DFT results

With PET-OMat-S (machine-learned potential), we obtain for Y3Au2Ag3 (space group P-62m) (remark: without LO-TO splitting) a highest zone-center phonon of 152 cm⁻¹.
Calculations on Ga₂In₂CdZnSe₄Te₄ (space group C2) with hybrid DFT (HSE06) yield a density of 5.331 g/cm³, a mean distance to the nearest neighbour of 2.536 Å, a lattice constant a of 8.817 Å, a lattice constant b of 11.50 Å, a lattice constant c of 8.437 Å and a β of the conventional cell of 90.48 °.
Calculations on InZnMoF₆ (space group P312) with MACE-MPA-0 (machine-learned potential) yield a lowest optical phonon at the zone centre (negative if imaginary) of 59.83 cm⁻¹.
With DFT (r2SCAN), we obtain for Au on the Pt site (AuPt) in Cu₃Pt₂ (space group P4₂/m) (substituted fraction x = 1/12) a density of states within about 0.4 eV of the Fermi level of 0.526 states/eV per atom.
Calculations on Mo on the W site (MoW) in Al₂ZnW (space group I-4m2) (substituted fraction x = 1/9) with DFT-PBEsol yield a substitution energy of -0.7 eV.
Calculations on Sn on the As site (SnAs) (site 4 of 4) in Ga₆InAs₇ (space group Imm2) (substituted fraction x = 1/14) with hybrid DFT (HSE06) (remark: doubtful: it includes the strain energy of another functional's geometry) yield a substitution energy of 2.0 eV.
Calculations on Se on the N site (SeN) in δ′-niobium nitride (substituted fraction x = 1/18) with PET-MAD-S 1.6 (machine-learned potential) yield a substitution energy of 5.1 eV.
With DFT (LDA), we obtain for a (100)-oriented surface of Zn₄CdS₅ (space group Imm2) (7.7 Å thick) (remark: doubtful: it includes the strain energy of another functional's geometry) a surface energy of 0.7 J/m².
Calculations on In on the Pd site (InPd) (next to 4 Al and 8 Pd) in AlPd₆Ta (space group P4/mmm) (substituted fraction x = 1/24) with HISS yield a density of states within about 0.4 eV of the Fermi level of 0.332 states/eV per atom.
With LAK, we obtain for a neutral vacant Rh site (VRh) in Al₃NiPtRh (space group P4mm) (24-atom supercell) a density of states within about 0.4 eV of the Fermi level of 0.405 states/eV per atom.
With vdW-DF3-opt1, we obtain for a (001)-oriented surface of Mo₅W₂ (space group I4/mmm) (11.0 Å thick) a work function of 4.2 eV.
Calculations on a (100)-oriented surface of Rh₄Ir₅ (space group I4/mmm) (16.1 Å thick) with HISS yield a work function of 4.5 eV.